Task: estimate the HSE06 with spin–orbit coupling result for holes in Cs2PdH4 (cesium palladium hydride) (P4_2/mnm) (remark: The holes are so heavy that they may hop rather than move in bands, which the calculation assumes).
Answer: Seebeck coefficient at 300 K and a carrier concentration of 1e+18 cm⁻³ 809 μV/K, Seebeck coefficient at 300 K and a carrier concentration of 1e+19 cm⁻³ 610 μV/K, Seebeck coefficient at 300 K and a carrier concentration of 1e+20 cm⁻³ 412 μV/K and Seebeck coefficient at 300 K and a carrier concentration of 1e+21 cm⁻³ 214 μV/K

Task: estimate the HSE06 result for Al-site Cr in amorphous Zr18.18Al18.18O63.64 (remark: this method failed its lab check; a learned potential made the glass).
Answer: standard deviation of the thermodynamic transition level ε(+2/+1) with respect to the VBM, over sites 0.24 eV, standard deviation of the thermodynamic transition level ε(+1/0) with respect to the VBM, over sites 0.43 eV, standard deviation of the thermodynamic transition level ε(0/-1) with respect to the VBM, over sites 0.33 eV and standard deviation of the thermodynamic transition level ε(+2/0) with respect to the VBM, over sites 0.18 eV

Q: What does r2SCAN give for chalcopyrite zinc germanium dinitride?
A: The h⁺ polaron eff. mass is 1.1 m0.

Q: What does r²SCAN with HSE06 band edges give for Bi-site Sn in orthorhombic bismuth metasilicate (Cmc2_1) (in the growth limit that most favours this defect) (remark: further charges may be stable)?
A: The formation energy at the VBM for charge state +1 is -0.29 eV.

Task: estimate the HSE06 result for La6RhBr10 (lanthanum rhodium bromide) (P-1).
Answer: calculated band gap 0.55 eV

Q: What does r2SCAN give for a neutral In monovacancy in 3R-silver indium oxide (indium-rich environment)?
A: The formation energy before relaxation is 9.35 eV.

Task: estimate the r2SCAN result for intermetallic Ce2RhIr (P2_1/m).
Answer: Ir-site Vzz -30.6 ×10²¹ V/m², ηQ(Ir) 0.40, magnitude of the Ir quadrupole coupling constant 605 MHz and highest Ir NQR frequency 310 MHz

Task: estimate the r2SCAN result for intermetallic PdPtAuIn (Pmmm).
Answer: Pt-site Vzz -15.8 ×10²¹ V/m² and ηQ(Pt) 0.22

Q: What does r2SCAN give for intermetallic LaPtAl2 (Cmcm)?
A: The Pt-site Vzz is 8.50 ×10²¹ V/m² and the ηQ(Pt) is 0.91.

Task: estimate the HSE06 result for Sr5TaN4F2 (Amm2).
Answer: calculated smallest valence-to-conduction band separation at the same k-point 1.34 eV and calculated E_gap with SO coupling 1.01 eV

Q: What does r2SCAN give for V4CN (P21/c)?
A: The lowest-energy plasmon is 12.92 eV and the width of the hyperbolic frequency range is 0.00 eV.

Task: estimate the r2SCAN result for hexagonal perovskite RbMgH3 (P63/mmc).
Answer: h⁺ polaron eff. mass 1.6 m0

Q: What does r2SCAN give for the 193Ir Mössbauer spectrum of IrIn5 (I4/mcm)?
A: The quadrupole splitting (QS) at the Ir site is -0.27 mm/s, the Ir-site Vzz is -1.77 ×10²¹ V/m² and the ηQ(Ir) is 0.00.

Task: estimate the r²SCAN+U shifted to the HSE06 gap result for Hf2MoO6 (hafnium molybdenum oxide) (P-1).
Answer: threshold energy for direct absorption of 10 per micrometer 3.64 eV and linear absorption coefficient (direct transitions, 589 nm) 6.1 per μm

Q: What does r2SCAN give for Cs3NiH5 (cesium nickel hydride) (P4/mbm)?
A: The E_above_hull is 13 meV per atom.

Q: What does r²SCAN+rVV10 and r²SCAN give for Ba2LaInSe5 (Cmc21)?
A: The Fröhlich polaron coupling constant for holes is 2.24, the polaron binding energy for holes is 48 meV and the h⁺ polaron eff. mass is 1.5 m0.

Task: estimate the r²SCAN+rVV10 result for Pm-3m YbIn(100) on I41md NbAs(001) (remark: the work of separation and contact potential missed their lab checks).
Answer: work of separation 1.07 J m-2 and work function of YbIn minus that of NbAs -0.23 eV

Task: estimate the HSE06 result for As-site O in CuGa3As2Te2 (P-4m2).
Answer: ε(+1/−1) − Ev 0.34 eV and Ec − ε(+1/−1) 0.59 eV

Q: What does r²SCAN with HSE06 band edges give for Ti-site Al in silver hexafluorotitanate (Ag2TiF6) (P4_2/mnm) (in the growth limit that most favours this defect) (remark: further charges may be stable)?
A: The formation energy at the VBM for charge state 0 is 0.21 eV and the formation energy at the VBM for charge state -1 is 1.95 eV.

Q: What does r2SCAN give for Ni2W(CN)8 (I4/mcm) (at a temperature of 300 K)?
A: The lattice thermal conductivity κL is 4.5 W m-1 K-1, the isotopically pure lattice thermal conductivity is 4.5 W m-1 K-1, the κ_lat (grain size 100 nm) is 3.1 W m-1 K-1, the phonon thermal diffusivity is 3.2 mm²/s and the anharmonic linewidth/frequency (heat-capacity-weighted, %) is 0.92.

Q: What does r²SCAN+rVV10 give for NbS4I (C2/c)?
A: The magnitude of the I quadrupole coupling constant is 1480 MHz and the highest I NQR frequency is 441 MHz.

Q: What does r²SCAN with spin–orbit coupling give for Ti2VGe (titanium vanadium germanide) (P4/mmm)?
A: The local orbital moment on Ti for spin quantisation along the c axis is -0.009 μ_B.

Task: estimate the HSE06 with spin–orbit coupling result for ordered Ge0.4375Si0.5625 (Pm).
Answer: 600 K thermoelectric power (TEP) without doping -34 μV/K and 900 K thermoelectric power (TEP) without doping -13 μV/K

Q: What does r²SCAN+U give for CrPaOsO6 (P-31c)?
A: The magnitude of the Os quadrupole coupling constant is 611 MHz and the highest Os NQR frequency is 327 MHz.

Q: What does r2SCAN give for Ho(CH3ON)2(HCO2)3 (C2)?
A: The rms vibrational amplitude of nitrogen along a single axis at T = 0 K is 0.082 Å, the rms vibrational amplitude of hydrogen along a single axis at T = 0 K is 0.158 Å, the rms vibrational amplitude of holmium along a single axis at T = 0 K is 0.034 Å, the rms vibrational amplitude of carbon along a single axis at T = 0 K is 0.070 Å and the rms vibrational amplitude of oxygen along a single axis at T = 0 K is 0.072 Å.

Task: estimate the r²SCAN+rVV10 result for amorphous As15Se61Te24.
Answer: formation energy relative to the pure elements 0.043 eV per atom

Q: What does r2SCAN give for intermetallic LaY3Mg2 (P4/mmm)?
A: The magnitude of the Mg quadrupole coupling constant is 0.254 MHz and the highest Mg NQR frequency is 0.076 MHz.

Task: estimate the r²SCAN+U+rVV10 result for V2Te2O7F2 (P-1) (at 300 K).
Answer: a-axis phonon thermal conductivity κph 3.1 W m-1 K-1, lattice contribution to the b-axis thermal conductivity 1.4 W m-1 K-1 and lattice thermal conductivity along the c axis 3.2 W m-1 K-1

Task: estimate the r²SCAN with spin–orbit coupling result for VCr2C2 (vanadium chromium carbide) (Cmcm).
Answer: Cr orbital moment for magnetization along [1 0.30 0] -0.008 μ_B

Task: estimate the r²SCAN+rVV10 with HSE06 band edges result for monolayer In2Se3-tet stacked on monolayer SiH (remark: this method failed a lab check: barrier for holes).
Answer: valence band step from In2Se3-tet to SiH -0.070 eV

Q: What does r2SCAN give for PdAuSb (palladium gold antimonide) (I4mm)?
A: The magnitude of the Au quadrupole coupling constant is 173 MHz and the highest Au NQR frequency is 86.4 MHz.

Task: estimate the r²SCAN with HSE06 band edges result for an O interstitial in LaTa3O9 (lanthanum tantalum oxide) (Pnma).
Answer: ε(+2/+1) − Ev 0.04 eV